First-principles data

| crystal | space group | system | functional | remark | result |
|---|---|---|---|---|---|
| a-In-Ga-O (In:Ga = 1:1) containing an O_i defect | - | mean across sites | HSE06 (relaxed in HSE06) | a learned potential made the glass; not checked against measurements, and a related check on crystals missed | (0/-1) thermodynamic transition level below the conduction band edge 0.64 eV; (-1/-2) thermodynamic transition level below the conduction band edge 1.30 eV; (0/-2) thermodynamic transition level above the valence band edge 1.73 eV; (0/-1) thermodynamic transition level above the valence band edge 2.06 eV; (-1/-2) thermodynamic transition level above the valence band edge 1.40 eV |
| Si(100)-(2×1) slab fully H-capped at the dimers, one H per dimer atom | - | etch step (*O)2(*SiH)SiF + HF(g) + H2O(g) → (*O)2SiF2 + *SiH2 + H2O(g) (HF breaking the Si-Si dimer bond, with H2O as the proton's relay; O inserted in two of its back bonds), surface unit cell of 1.18 nm² | transition-state theory on ωB97M-V//r2SCAN+rVV10 with a CCSD(T) cluster correction | r2SCAN+rVV10 missed its lab check on barriers | log10 of the rate constant (s⁻¹) from the adsorbed state at 25 °C -13.9; log10 of the rate constant (s⁻¹) from the adsorbed state at 250 °C -3.4; log10 of the rate constant (s⁻¹) from the adsorbed state at 600 °C 2.0 |
| cubic Be1 Cu1 | Pm-3m, No. 221 | 1/2[1-11](110) slip | r²SCAN | not checked against measurements | unstable stacking-fault energy, also relaxed sideways 746 mJ/m²; position of the unstable stacking fault as a fraction of the slip vector (normal and lateral relaxation) 0.5 |
| formation of [Cr(C6H4O2)(H2O)4]⁺ from [Cr(H2O)6]³⁺ and C6H4O2²⁻ in aqueous solution with release of 2 H2O | - | ligand, in any protonation state: catecholate | LC-ωPBE-D3(BJ)/SMD//B3LYP-D4 with no outer waters | the same calculation in ωB97M-V/SMD missed its lab check; the method's mean absolute error on like measurements is 8.8 log units | log10 K_assoc at T = 25 °C 47.2 |
| gas-phase reaction MoO2Br2 + SiF(OH)(OSiH3)2 → MoO(OSiF(OSiH3)2)(OH)Br2 | - | second reactant: a molecular model of a silanol beside a fluoride; surface modeled: silica | PBE0-D3(BJ)//ωB97X-D3(BJ) | not checked against measurements | enthalpy of activation at 298 K (singlet pathway, from separated reactants) 51.7 kJ/mol |
| two-atom system of uncharged C and W in free space | - | lowest-energy state found, with respect to the isolated atoms | scalar-relativistic Hartree-Fock | not checked against measurements | potential energy of interaction with the atoms 0.2 Å apart 7056.2 eV; potential energy of interaction with the atoms 0.25 Å apart 4297.5 eV; potential energy of interaction with the atoms 0.3 Å apart 2803.5 eV; potential energy of interaction with the atoms 0.35 Å apart 1894.8 eV; potential energy of interaction with the atoms 0.4 Å apart 1312.1 eV; potential energy of interaction with the atoms 0.45 Å apart 932.4 eV |
| P substituting for In near the interface of HfO2 with In-terminated InP(001) | - | 3.6 Å into the InP from interface 1, the upper cation-terminated (001) face of InP against HfO2, at a site bonded to 4 P | HSE | one site in one model; includes a wider rearrangement of the stack; its depth differs with its charge; this method missed its lab check; includes rebonding | configuration coordinate displacement ΔQ for the +2/0 transition 28.4 amu^½ Å |
| CH3CHC adsorbed on the Ru(0001) surface | - | - | RPBE//rev-vdW-DF2 | the same calculation in rev-vdW-DF2 missed its lab check | formation energy ΔE_f with respect to gaseous CH4 and H2 2.80 eV |
| the gas-phase ligand exchange YCl3 + Si2H6 → YHCl2 + SiH3SiH2Cl | - | - | CCSD(T)//ωB97X-D3(BJ) | not checked against measurements | ΔH of reaction at 298 K 150.6 kJ/mol |
| gas-phase dissociative electron attachment e⁻ + Rh(C5Me5)(CO) → Rh(CO)⁻ + C5Me5 | - | - | B2GP-PLYP-D3(BJ)//ωB97X-D3(BJ) | not checked against measurements; a ground state's spin is unsure | thermochemical reaction threshold ΔE(0 K) 1.72 eV |
| the gas-phase ion-pair formation e⁻ + SiFI → SiI⁺ + F⁻ + e⁻ | - | - | PBE0-D3(BJ)//ωB97X-D3(BJ) | not checked against measurements | thermochemical reaction threshold ΔE(0 K) 10.04 eV |
| fluorinated monoclinic ZrO2(001), with 7.5 bridging F per nm² | - | recoil ejection of F from the surface, T = 0 K, cell area A = 1.07 nm², outward recoil ⊥ surface, outermost F bound to 2 substrate Zr atoms | r²SCAN | - | mean length of its F-Zr bonds to the surface (before the kick) 2.12 Å; Bader charge on the kicked F atom before the kick -0.75 e; mean Bader charge on the bonded Zr neighbors before the kick 2.67 e |
| the gas-phase reaction Cu(acnac)2 → Cu(acnac) + acnac | - | acnac: 4-methylamino-3-penten-2-onato | ωB97M-V//PBE0-D3(BJ) | not checked against measurements | bond strength as the dissociation enthalpy at T = 298 K 277.2 kJ/mol; reaction Gibbs free energy at 298 K and 1 bar 213 kJ/mol; reaction Gibbs free energy at 500 K and 1 bar 169 kJ/mol; reaction Gibbs free energy at 700 K and 1 bar 126 kJ/mol |
| otherwise adsorbate-free GaP(001) in the 2×4 mixed-dimer structure | - | reaction C2H5* → H* + C2H4(g) (β-hydride elimination; the group's β H atom goes to a surface P atom that is bonded to its site) at the two atoms of one dimer (Ga-C2H5 and bare P), surface cell area 2.36 nm² | rev-vdW-DF2//r2SCAN+rVV10 | not checked against measurements | energy barrier 1.09 eV; activation energy of the reverse reaction starting from the adsorbed products 0.28 eV; E_a,overall incl. desorption (largest energy increase from any state to a later one) 1.09 eV |
| fcc Rh(111)/Ta-terminated NaCl-type TaN(111) (3 atomic layers)/fcc Rh(111) stack | - | bottom/middle/top, surface cell ratio 4:3:4, ε_max = 0.1%, in-plane rotation of close-packed rows between adjacent crystals 30° (lower interface), 30° (upper interface), twin-related leads | PBEsol + Landauer transport | the same calculation in r2SCAN missed its lab check on sharp joins of pure metals; an idealized interface | area-normalized resistance 0.998 fΩ m²; mean electron reflection probability 68.8 %; ballistic Landauer conductance per unit area 0.6890 ×10¹⁵ S/m² |
| N2 on rutile-phase SnO2(110) bearing 4.7 singly coordinated OH and 4.7 bridging OH per nm² | - | 0.78 intact molecules per nm² | rev-vdW-DF2//r2SCAN+rVV10 | not checked against measurements; depends on the slab's thickness | E_slab+ads − E_slab − E_ads,free -0.13 eV |